Calculated properties

We ran GFN1-xTB (tight binding) on InGa6AlN8 [P-42m] (-1.2% biaxial strain parallel to (001)) and found that its strain energy is 1.661 meV/atom and its mean in-plane stress σ_∥ (positive = tensile) is -1.695 GPa. We ran DFT (PBEsol) on Tl2Te5 [I4/m] (ε_biax = +1.6% in the (110) plane, all other strains zero) and found that its strain energy is 2.270 meV/atom and its mean in-plane stress σ_∥ (positive = tensile) is 0.735 GPa. When cubic perovskite SrTiO3 (+1% strain applied along the [001] axis) is calculated with PET-OMat-S (machine-learned potential), the strain energy is 0.959 meV/atom and the uniaxial tensile stress (negative in compression) is 2.483 GPa. When BaMg2Bi2 [P-3m1] (ε_biax = +3% in the (0001) plane, all other strains zero) is calculated with DFT (PBE), the strain energy is 13.75 meV/atom and the mean in-plane stress σ_∥ (positive = tensile) is 2.047 GPa. We ran SevenNet-0 (machine-learned potential) on Pt8GeSi7 [Pm] (ε_biax = +2.4% in the (001) plane, all other strains zero) and found that its strain energy is 17.20 meV/atom and its mean in-plane stress σ_∥ (positive = tensile) is 6.876 GPa. We ran MACE-MPA-0 (machine-learned potential) on YScTa2O8 [C2] (+6.75% shear strain between [100] and [010]) and found that its strain energy is 4.779 meV/atom and its shearing stress (τ) is 1.931 GPa. We ran PET-OMat-S (machine-learned potential) on NiAg2Al3 [P4/mmm] (+0.75% biaxial strain parallel to (001)) and found that its strain energy is 0.471 meV/atom and its mean in-plane stress σ_∥ (positive = tensile) is 0.651 GPa. We ran SevenNet-0+D3(BJ) (machine-learned potential) on YInN2 [P21/m] (+1.5% biaxial strain in the (010) plane) and found that its strain energy is 5.173 meV/atom and its mean in-plane stress σ_∥ (positive = tensile) is 3.964 GPa. We ran PET-OMAD-S (machine-learned potential) on Ta2NbMoC4 [Cm] (+2.4% biaxial strain in the (001) plane) and found that its strain energy is 19.81 meV/atom and its mean in-plane stress σ_∥ (positive = tensile) is 11.99 GPa. We ran DFT (r2SCAN) on wurtzite GaSb [P6_3mc] (-1% strain applied along the [11-20] axis) (remark: doubtful: the cell may not be fully relaxed) and found that its strain energy is 0.965 meV/atom and its uniaxial tensile stress (negative in compression) is -0.822 GPa. We ran SevenNet-0 (machine-learned potential) on a two-dimensional structure of SbNbC2 (in-plane uniaxial ε = +1.2%, ⊥ shortest lattice translation) and found that its strain energy is 0.768 meV/atom and its uniaxial membrane stress (negative in compression) is 0.780 N/m. We ran PET-OMat-S (machine-learned potential) on A15 Zr3Au [Pm-3n] (+2% biaxial strain in the (110) plane) and found that its strain energy is 10.18 meV/atom and its mean in-plane stress σ_∥ (positive = tensile) is 3.785 GPa. When TiCoNiSi3 [R3m] (ε_biax = +2% in the (0001) plane, all other strains zero) is calculated with PET-OMat-S (machine-learned potential), the strain energy is 11.55 meV/atom and the mean in-plane stress σ_∥ (positive = tensile) is 6.298 GPa. We ran rigid-ion Morse (force field) on Si3GeO8 [Pmmm] (+1% uniaxial strain along [100]) and found that its strain energy is 1.065 meV/atom and its uniaxial tensile stress (negative in compression) is 3.931 GPa. We ran DFT (PBE) on Ag8SnSe6 [Pmn2_1] (-1.5% biaxial strain parallel to (001)) and found that its strain energy is 1.285 meV/atom and its mean in-plane stress σ_∥ (positive = tensile) is -0.543 GPa. We ran GFN1-xTB (tight binding) on SiGe7 [P-43m] (+1.6% biaxial strain in the (111) plane) and found that its strain energy is 4.984 meV/atom and its mean in-plane stress σ_∥ (positive = tensile) is 1.968 GPa. When ZrGeO4 [R-3m] (under +1.2% shear between [1-100] and [0001]) is calculated with DFT (PBEsol), the strain energy is 0.162 meV/atom and the shearing stress (τ) is 0.179 GPa. When Hf2TiWSi8 [C222] (under +1.12% shear between [001] and [100]) is calculated with PET-OMAD-S (machine-learned potential), the strain energy is 0.534 meV/atom and the shearing stress (τ) is 1.081 GPa. We ran PET-OMAD-S (machine-learned potential) on PdCoO2 delafossite (-1% biaxial strain parallel to (0001)) and found that its strain energy is 2.373 meV/atom and its mean in-plane stress σ_∥ (positive = tensile) is -3.836 GPa. When Ta2PSbS2 [Cm] (under +2.25% shear between [010] and [100]) is calculated with PET-OMAD-S (machine-learned potential), the strain energy is 2.139 meV/atom and the shearing stress (τ) is 1.576 GPa. We ran DFT (r2SCAN) on CePdGa6 [P4/mmm] (-3% biaxial strain parallel to (100)) and found that its strain energy is 16.69 meV/atom and its mean in-plane stress σ_∥ (positive = tensile) is -5.159 GPa. We ran DFT (PBE) on K3Au3Sb2 [R-3m] (+1.5% axial strain along [0001] at fixed cross-section) and found that its strain energy is 0.818 meV/atom and its uniaxial tensile stress (negative in compression) is 0.554 GPa. We ran SevenNet-0 (machine-learned potential) on MnPtNi2 [Pmm2] (-1% biaxial strain parallel to (001)) and found that its strain energy is 1.477 meV/atom and its mean in-plane stress σ_∥ (positive = tensile) is -1.969 GPa. We ran DFT (PBE) on ZrMoN2 [R-3m] (ε_biax = +1.5% in the (10-10) plane, all other strains zero) (remark: doubtful) and found that its strain energy is 9.270 meV/atom. We ran PBE+D3(BJ) on MgCdPI [P3m1] (+0.5% biaxial strain parallel to (0001)) and found that its strain energy is 0.473 meV/atom and its mean in-plane stress σ_∥ (positive = tensile) is 0.493 GPa. When CaBe2As2 [P-3m1] (+2% axial strain along [0001] at fixed cross-section) is calculated with DFT (PBEsol), the strain energy is 2.967 meV/atom and the uniaxial tensile stress (negative in compression) is 2.821 GPa. When LaYNb2O8 [P2] (+0.75% biaxial strain in the (100) plane) is calculated with PET-OMat-S (machine-learned potential), the strain energy is 1.023 meV/atom and the mean in-plane stress σ_∥ (positive = tensile) is 1.634 GPa. We ran DFT (PBEsol) on CsRbO [F-43m] (ε_biax = -1.5% in the (001) plane, all other strains zero) and found that its strain energy is 3.196 meV/atom and its mean in-plane stress σ_∥ (positive = tensile) is -1.179 GPa. We ran SevenNet-l3i5 (machine-learned potential) on CoGa3 [P42/mnm] (-2% uniaxial strain along [100]) and found that its strain energy is 1.653 meV/atom and its uniaxial tensile stress (negative in compression) is -1.618 GPa. When chalcopyrite CuAlS2 [I-42d] (+2% axial strain along [001] at fixed cross-section) is calculated with PET-OMat-S+D3(BJ) (machine-learned potential), the strain energy is 2.644 meV/atom and the uniaxial tensile stress (negative in compression) is 2.325 GPa. When CoNiF4 [P21/c] (-0.75% uniaxial strain along [010]) is calculated with SevenNet-l3i5 (machine-learned potential), the strain energy is 0.108 meV/atom and the uniaxial tensile stress (negative in compression) is -0.389 GPa. We ran DFT (PBEsol) on Ge5Si3 [P3m1] (-2.4% uniaxial strain along [11-20], other dimensions held) and found that its strain energy is 6.429 meV/atom and its uniaxial tensile stress (negative in compression) is -3.852 GPa.